Simulation summary

With HSE06 ΔSCF on r²SCAN+rVV10 geometries, we obtain for a C atom (in C4H10Ga; bonded to 2 H, C and Ga; C-C 1.53 Å, C-Ga 1.97 Å) of the adsorbed product of the step O-H* + GaEt3 → O-GaEt2* + C2H6 on bixbyite (Ia-3) In2O3 with a hydroxylated (111) face carrying bridging OH at an areal density of 3.4 nm⁻² (coverage 0.56 per nm²) (remark: its lab check passed, but had no case like this; the product may have lower forms) a C 1s binding energy (referenced to the vacuum level of the adsorbate-free surface, calibrated to one measured line) of 287.78 eV.
With r²SCAN on r²SCAN+rVV10 geometries, we obtain for an O atom (in C2H7O3Sn; bonded to C and Sn, and to In of the surface) of the adsorbed product of the step O-Sn(OMe)3* + H2O → O-Sn(OH)(OMe)2* + MeOH (earlier: Sn(OMe)4 monomer binds at O-H and loses OMe as MeOH) on OH-terminated amorphous InGaZnO4 (6.9 OH nm⁻²) (coverage 0.86 per nm²) (remark: one small patch, and a learned potential made the glass; the surface is metastable, as it has a lower form; the product may have lower forms) a ground-state Bader charge of O of -1.21 e, a final-state Bader charge of O, including the core-hole charge of -0.72 e and a Bader electron gain ΔN of the adsorbate in response to core ionization (overestimates the transferred charge) of 0.25.
With ωB97X-D3(BJ), we obtain for the reactant complex of the gas-phase protolysis Ta(NH2)3Br2 + NH3 → Ta(NH2)4Br + HBr (singlet) a r_Ta–Br (bond cleaved in the reaction) of 2.59 Å, a Ta–Br Mayer BO (bond cleaved in the reaction) of 0.85, a r_H–N (bond cleaved in the reaction) of 1.02 Å, a H–N Mayer BO (bond cleaved in the reaction) of 0.96, a r_Ta–N (bond formed during the reaction) of 2.36 Å and a Mayer bond order of the Ta–N bond formed in the reaction of 0.41.
Calculations on an O vacancy near the interface of the (001) face of monoclinic HfO2 on amorphous SiO2 (6.0 Å into the amorphous SiO2 from interface 1, total charge 0, reaction: Si-Si + NH3 → Si-NH2 + H-Si) with HISS (remark: one path at one site in one model; not checked against measurements) yield a ΔE‡ (forward) of 2.11 eV, a reverse energy barrier of 2.44 eV and a reaction energy, ΔE of -0.33 eV.
With ωB97M-V/SMD//B3LYP-D4 with no outer waters, we obtain for [Cr(NO3)(OH)(H2O)4]+ in water (octahedral, quartet, ligand bound by 1 O; ligand, in any protonation state: nitrate) (remark: a structure keeps a stray imaginary mode) a partial charge on Cr from IAO population analysis of 1.55 e, an IAO fragment charge of the NO3 ligand of -0.70 e, a mean IAO fragment charge per aquo ligand of 0.17 e, a sum of IAO atomic charges over the OH ligand of -0.54 e, a charge of the most positive hydrogen atom in the intrinsic atomic orbital basis of 0.447 e and an electron spin population at the chromium centre of 2.90.
Calculations on a substitutional Li impurity at the Ga site in gallium phosphide (GaP) (net spin 1 μB at charge -1 and 0 μB at charge -2) with r²SCAN (remark: depends on the cell's size; such barriers missed their lab check, and real ones can be far lower) yield a Marcus barrier for hole capture in charge state -2 of 0.27 eV.
With r²SCAN+rVV10//rev-vdW-DF2, we obtain for the elementary step N2O* → NO* + N* on CO-covered Ru(0001) with 9.8 preadsorbed CO per nm² (1.02 nm² cell) (remark: not checked against measurements) a reaction energy at infinite separation of the adsorbed species of -1.77 eV.
Calculations on an N atom (in C2H7NSSb; bonded to 2 C and Sb; accepting an H bond from O) of the adsorbed product of the step O-Sb(NMe2)2* + H2S → O-Sb(NMe2)(SH)* + HNMe2 (earlier: Sb(NMe2)3 binds at O-H and loses NMe2 as HNMe2) on α-cristobalite SiO2 (101) with silanol number αOH = 4.9 nm⁻² (single silanols) (coverage 0.61 per nm²) with r²SCAN on r²SCAN+rVV10 geometries (remark: the product may have lower forms) yield a ground-state Bader charge of N of -1.26 e.
Calculations on a complex of a substitutional N impurity at the O site and a substitutional Hf impurity at the Ge site in alpha-quartz germania in P3121 (charge +1, spin 1, about C1 symmetry, nucleus: O with 1 Ge at 1.74 Å and 1 Hf at 1.92 Å, 2.76 Å from the atom with the most spin) with HSE yield an isotropic hyperfine parameter a for ¹⁷O of -6.14 MHz, a uniaxial hyperfine constant b of the oxygen-17 nucleus (A∥ = a + 2b) of -3.27 MHz, a nuclear quadrupole coupling constant of ¹⁷O of -4.89 MHz, an EFG asymmetry parameter η of 0.12, a Voronoi spin population of the atom of 0.037 electrons and a l = 0 projected spin population in the atom's PAW sphere of 0.002 electrons.
With r²SCAN ΔSCF on r²SCAN+rVV10 geometries, we obtain for a C atom (in C6H18HfN3; bonded to 3 H and N; C-N 1.45 Å) of the adsorbed product of the step Hf(NMe2)4 → Hf(NMe2)3* + NMe2* on pristine Mo(110) (coverage 0.89 per nm²) (remark: not checked against measurements; the product may have lower forms) an initial-state part of the C 1s shift (relative to C bonded to 3 H and N in gaseous Hf(NMe2)4, a mean over 8 such atoms, after adding the adsorbate-free surface's work function) of 1.32 eV.
With RPBE ΔSCF on r²SCAN+rVV10 geometries, we obtain for a C atom (bonded to 3 H and Al; C-Al 1.98 Å) of intact adsorbed AlHMe2 on pristine Ir(111) (coverage 0.98 per nm²) (remark: its lab check passed, but had no case like this; at best metastable, as a reacted form is lower) a C 1s core-level binding energy (CLBE, Fermi-level reference, aligned to one measured peak) of 283.08 eV.
Calculations on polar orthorhombic HfO2 (space group Pca2_1) with compensating V_O on 3.12% of O sites and Y on 12.5% of cation sites, the dopants filling adjacent cation planes normal to the b axis in turn (stress-free, Hf28Y4O62 cell) with GGA-PBEsol (remark: not checked against measurements) yield a K_VRH of 203 GPa and a Hill-averaged shear modulus of 93 GPa.
With HSE06 ΔSCF on r²SCAN+rVV10 geometries, we obtain for a surface Ti atom (bonded to 5 O, and to F of the adsorbate; 0.5 Å below the adsorbate-free surface's top heavy atom; one of 2 alike) beside reacted NF3 (split into NO (with O from the slab, with no bond to the surface) and 3 × F (on Ti)) on bare TiO2 anatase (101) surface (coverage 0.86 per nm²) (remark: its lab check passed, but had no case like this; other products may be lower; less sure for a transition metal in a compound) a Ti 2p3/2 binding energy shift relative to the substrate peak of 0.27 eV.
Calculations on the gas-phase reaction Ga(C2H5)2(CH3O) + CH3OH → Ga(C2H5)(CH3O)2 + C2H6 with PBE0-D3(BJ)//ωB97X-D3(BJ) yield a ΔHr(T = 298 K) of -74.2 kJ/mol.
With DD-RSH-CAM, we obtain for C on Mg's site in Mg3CdTe4 in P-43m (an ordered alloy) a shortest C–Mg separation, defect charge -2 of 2.18 Å, a C dopant offset from the lattice site at q = -2 of 2.14 Å, a shortest C–Mg separation, defect charge -3 of 2.05 Å and a C dopant offset from the lattice site at q = -3 of 2.74 Å.
Calculations on the gas-phase dissociation MnCp(CO)2(NH3)⁺ → Mn(CO)2(NH3)⁺ + Cp with ωB97M-V//ωB97X-D3(BJ) (remark: not checked against measurements; the double hybrid and the other functionals disagree) yield a fragmentation energy at 0 K of 3.12 eV.
Calculations on the etch step (*Si)3Si(CH3) + HCl(g) → (*Si)3SiCl + CH4(g) (HCl replacing CH3) on (111)-oriented Si with 100% of its top-layer atoms carrying one CH3 apiece (1.15 nm² cell) with r²SCAN+rVV10 yield a length of the newly formed Si–Cl bond in the product of 2.13 Å.
With r²SCAN+rVV10, we obtain for a bilayer of H-WSeTe (Se-W-Te from the bottom) with its upper layer shifted 5/6 of the cell's long diagonal from AbA AcA stacking (sites lettered from the bottom, anions in capitals, AbA BaB is at 1/3) (remark: not checked against measurements) a ΔE_tot w.r.t. AbA BaB stacking of 58.65 meV per unit cell, an interlayer spacing d (between the facing atomic planes) of 3.800 Å and a potential step ΔV (upper minus lower vacuum) of 1397.5 mV.
With DFT-LDA, we obtain for antipolar orthorhombic Pbca HfO2 with 3.12% uncompensated O vacancies on the O sites (clamped to the polar phase's (001) plane at -2% biaxial strain, in its own lowest orientation, Hf32O62 cell) (remark: not checked against measurements) an energy referenced to the polar Pca21 film of -46.1 meV per formula unit.
With r²SCAN with a full core hole, we obtain for an O atom (neighbours Zn at 2.02 Å (which has 4 O), In at 2.04 Å (4 O), Zn at 2.13 Å (4 O), In at 2.23 Å (6 O); 2.51 Å from the defect) at an O vacancy (charge +2; the missing O was bonded to 2 In and 2 Zn; nearest metals In at 2.1 Å, Zn at 2.2 Å, In at 2.6 Å, Zn at 2.8 Å and In at 3.4 Å) in amorphous phase of In-Ga-Zn-O with 5:1:3 cation stoichiometry (remark: such values missed their lab check; a learned potential made the glass) an E_onset(with defect) − E_onset(without defect) for the same atom's O K-edge absorption of -0.89 eV and an O K-edge XAS centroid shift vs. the same atom in the defect-free structure of -0.31 eV.
With r²SCAN+rVV10, we obtain for perovskite NaTaO3 ((001) film at +2% biaxial strain, space group P1, pseudocubic axes a ≤ b) (remark: this method missed its lab check; the cell is polar, so this may be a frozen ferroelectric's response; its force constants are noisier than usual; r2SCAN+rVV10 missed a lab check of how strain shifts anatase's soft mode; the soft mode is very sensitive to the pseudopotentials) a frequency of the a-polarised soft phonon of 76 cm^-1, a soft-mode frequency along the b axis of 40 cm^-1, a soft TO mode frequency for E ∥ c of 130 cm^-1, a proportion of the ionic dielectric response along a arising from the soft phonon of 0.44, a soft-mode fraction of the ionic dielectric tensor component ε_ion,bb of 0.73 and a fractional soft-mode contribution to ε_ion along c of 0.40.
Calculations on In diffusing by the vacancy mechanism in rhodium aluminide (RhAl) in Pm-3m (on Rh's site, paired with a vacancy of Rh) with optB86b-vdW on r²SCAN geometries (remark: not checked against measurements; may not be converged with the cell's size) yield a solute–vacancy binding energy (positive = attractive) of 0.27 eV.
With PBEsol on HSE06 geometries, we obtain for a complex of substitutional Mg and substitutional B in diamond (carbon) (charge 0, spin 1/2, about Cs symmetry, nucleus: B with 3 C at 1.52 Å and 1 Mg at 1.88 Å, part of the defect, 3.24 Å from the atom with the most spin) an isotropic component of the boron-11 hyperfine interaction of -3.62 MHz, a dipolar hyperfine coupling T of ¹¹B (A∥ = a_iso + 2T) of 0.53 MHz, a CQ(¹¹B) of 4.58 MHz and a Voronoi spin population of the atom of 0.000 electrons.
Calculations on Co on Ga's site in Ga3AlP4 in P-43m (an ordered alloy) with r²SCAN (remark: this charge state isn't settled) yield a Bader charge of the Co atom in charge state 0 of 0.53 e.
Calculations on an In atom (bonded to 6 O; 3.50 Å from the defect) at an O vacancy holding two H (charge 0; as two H on metals; the missing O was bonded to 4 In; nearest metals In at 1.9 Å, In at 2.1 Å, In at 2.4 Å, In at 2.6 Å and In at 3.4 Å) in indium zinc oxide (amorphous, 2 In per 1 Zn) with r²SCAN (remark: not checked against measurements; a learned potential made the glass; with the core hole its sign may differ) yield an initial-state contribution to the In 1s binding energy shift from the average over In atoms in the defect-free film of -0.02 eV and a change in the atom's initial-state In 1s binding energy on introducing the defect of -0.11 eV.
With RPBE on r²SCAN+rVV10 geometries, we obtain for the W/o-HfO2/W stack in short circuit ((001)-oriented Pca2_1 film, (110)-oriented metal) (8 cation planes thick, bcc W strained to fit the film, abrupt single-domain model, polarization counted from cubic fluorite, with 1/2 H added for each outermost cation at its top interface) (remark: not checked against measurements; such voltages were far off in lab checks, mostly with the wrong sign) a built-in potential at zero displacement field (top minus bottom electron barrier) of 0.01 V.
With r²SCAN ΔSCF on r²SCAN+rVV10 geometries, we obtain for a surface Ti atom (bonded to 5 N and H; 0.2 Å below the adsorbate-free surface's top heavy atom) beside the adsorbed product of the step Ta(NtBu)(NEt2)3 → Ta(NtBu)(NEt2)2* + NEt2* on bare TiN(100) (coverage 0.86 per nm²) (remark: its lab check passed, but had no case like this; the product may have lower forms) a Ti 2p3/2 binding energy shift relative to the substrate peak of -0.03 eV, a Ti 2p3/2 CLS in the initial-state approximation, relative to the substrate peak of 0.01 eV and a Ti 2p3/2 final-state shift vs. the substrate line of -0.04 eV.
With r²SCAN+rVV10, we obtain for a bilayer of WSSe (S-W-Se from the bottom) on WSSe (Se-W-S from the bottom) sliding from AbA BcB to AbA CaC stacking (under a vertical pressure of 8 GPa, sites lettered from the bottom, anions in capitals) (remark: this method missed its lab check) a shear domain wall width (Frenkel-Kontorova model) of 2.23 nm.
Calculations on gaseous Mo(NtBu)Br (name: bromo(tert-butylimido)molybdenum) with CCSD(T)//ωB97X-D3(BJ) (remark: not checked against measurements) yield an adiabatic ionization potential of 7.32 eV, an EA_v of 1.25 eV, an EA_adiab of 1.38 eV and a vertical photodetachment energy of the anion of 1.36 eV.
Calculations on a short-circuited Au(001)/PbZr0.5Ti0.5O3(001)/Au(001) capacitor with a tetragonal P4mm film (17 cation planes thick, ending in (Zr,Ti)O2, ordered alloy, fcc Au strained to fit the film, abrupt single-domain model, at the interface that the polarization points away from) with r²SCAN+rVV10 (remark: not checked against measurements) yield a number of contacts per unit area between film O and electrode Au atoms of 12.6 per nm², a closest O(film)···Au(electrode) contact of 2.24 Å, a mean contact distance between the film's oxygen and the electrode's gold atoms of 2.24 Å, a number of contacts per unit area between film Zr and electrode Au atoms of 12.6 per nm², a closest Zr(film)···Au(electrode) contact of 3.19 Å and a mean contact distance between the film's zirconium and the electrode's gold atoms of 3.19 Å.
Calculations on polar orthorhombic (Pca21) Hf0.5Zr0.5O2 with Sr on 3.12% of the cation sites and compensating vacancies on 1.56% of the O sites ((111) film at -2% biaxial strain, one quasi-random Zr16Hf15SrO63 cell, uniform polarization reversal with the polar and spacer layers swapping roles) with HSE06 on r²SCAN+rVV10 geometries yield a calculated electronic band gap (at the transition state) of 5.33 eV.
With LDA on r²SCAN+rVV10 geometries, we obtain for an MFM capacitor at V = 0 (film: Pca21 Hf0.5Zr0.5O2 (001), both electrodes: TiN (111) with N termination) (8 cation planes thick, ordered alloy, rock-salt TiN strained to fit the film, abrupt single-domain model, polarization counted from cubic fluorite, with 1/2 O removed for each outermost cation at its top interface, polarized away from the top interface) (remark: not checked against measurements; an electrode reconstructed in the reference capacitor; includes any change in the interface's reconstruction) a ΔE vs. stoichiometric interface (ref. O2, 0 K, no correction) of 1.45 eV per O removed.